DFT results

MnFeAl2 [Cmcm], neutral Fe vacancy, 32-atom cell | PBEsol | mean density of states in a window of roughly ±0.4 eV centred on EF: 0.933 states/eV per atom | spin polarization near EF: -65.71 % | total magnetic moment per cell: 20.98 μ_B | largest atomic spin magnetic moment: 2.221 μ_B
Te₁₂Th₇ [P6̄, no. 174], neutral nitrogen at an interstitial site (Nᵢ), 38-atom supercell | HSEsol | mean density of states in a window of roughly ±0.4 eV centred on EF: 0.194 states/eV per atom
CaHfIr₂Zr [I4̄m2, no. 119] | PBEsol | mean density of states in a window of roughly ±0.4 eV centred on EF: 0.624 states/eV per atom | enthalpy of mixing ΔH_mix from the I4/mmm end members CaHf₂Ir₂ and CaZr₂Ir₂: 1.393 meV per atom
Pt₂YZn [P4/mmm, no. 123], neutral antisite zinc on the yttrium sublattice (ZnY), 32-atom supercell | OFR2 | mean density of states in a window of roughly ±0.4 eV centred on EF: 0.273 states/eV per atom
FeGaIrTi [F4̄3m, no. 216] | PBEsol | mean density of states in a window of roughly ±0.4 eV centred on EF: 0.333 states/eV per atom
Re₂Si₁₆Ta₉ [P1, no. 1], pair in the close arrangement | r2SCAN+SOC | mean density of states in a window of roughly ±0.4 eV centred on EF: 0.319 states/eV per atom
Y2Ni3ZnGa4 [P-4m2], neutral Zn-on-Ni antisite (4-fold site), 30-atom cell | PBEsol | mean density of states in a window of roughly ±0.4 eV centred on EF: 0.573 states/eV per atom
AlB2-type B₂Sc | HSE06 | mean density of states in a window of roughly ±0.4 eV centred on EF: 0.226 states/eV per atom
delta-MoN [P6₃mc, no. 186] | vdW-DF3-opt2 | mean density of states in a window of roughly ±0.4 eV centred on EF: 0.389 states/eV per atom
ZrFeGa5 [P4/mmm] | HSE06 | mean density of states in a window of roughly ±0.4 eV centred on EF: 0.283 states/eV per atom
CuPdSc [Cmcm, no. 63], neutral palladium vacancy defect (VPd), 36-atom supercell | HSE06 | mean density of states in a window of roughly ±0.4 eV centred on EF: 0.528 states/eV per atom
AlCu₇ [Fm3̄m, no. 225] | r2SCAN+D3(BJ) | mean density of states in a window of roughly ±0.4 eV centred on EF: 0.277 states/eV per atom
Ga2Al2N3P [R3m], neutral N vacancy (site 3 of 3), 32-atom cell | v2-sregTM | mean density of states in a window of roughly ±0.4 eV centred on EF: 0.163 states/eV per atom
CN₄V₂W₃ [P3m1, no. 156], neutral carbon vacancy defect (Va_C), 40-atom supercell | PBEsol (remark: doubtful: the average over energy may be far from the value at the Fermi level itself, and can even change the other way) | mean density of states in a window of roughly ±0.4 eV centred on EF: 0.446 states/eV per atom
ordered CaAu₂In₀.₅Al₁.₅ [P4̄m2, no. 115], neutral calcium self-interstitial (Caᵢ), 30-atom supercell | HSE12s | mean density of states in a window of roughly ±0.4 eV centred on EF: 0.353 states/eV per atom
CGe₂La₂Ru₂ [C2/m, no. 12] | HSEsol | mean density of states in a window of roughly ±0.4 eV centred on EF: 0.341 states/eV per atom
N₄ScZr₄ [I4/m, no. 87], indium-for-scandium substitution (InSc), 1 of 4 replaced | HSE03 | mean density of states in a window of roughly ±0.4 eV centred on EF: 0.341 states/eV per atom
Y2FeZnC [P4/mmm], Ni substituting for Fe, 1 in 6 | HSE06 | mean density of states in a window of roughly ±0.4 eV centred on EF: 0.329 states/eV per atom
N₂Sc₃ [P3̄m1, no. 164] | HSE06 | mean density of states in a window of roughly ±0.4 eV centred on EF: 0.276 states/eV per atom
MgIrPtZn [F-43m] | BLYP | mean density of states in a window of roughly ±0.4 eV centred on EF: 0.292 states/eV per atom
AuCaPd₃ [Imma, no. 74], neutral palladium vacancy defect (VPd) (next to 2 Au, 1 Ca and 6 Pd), 30-atom supercell | PBEsol | mean density of states in a window of roughly ±0.4 eV centred on EF: 0.564 states/eV per atom
BInP₂ [R3m, no. 160], sulfur-for-phosphorus substitution (SP) (next to 3 B), 25% S-doped | HSE06 | mean density of states in a window of roughly ±0.4 eV centred on EF: 0.159 states/eV per atom
F₆LiW [Fm3̄m, no. 225], sodium-for-lithium substitution (NaLi), 1 of 4 replaced | r2SCAN (remark: doubtful: the average over energy may be far from the value at the Fermi level itself, and can even change the other way) | mean density of states in a window of roughly ±0.4 eV centred on EF: 1.009 states/eV per atom
Sr2Ag4In3Al [P-4m2] | optB88-vdW | mean density of states in a window of roughly ±0.4 eV centred on EF: 0.502 states/eV per atom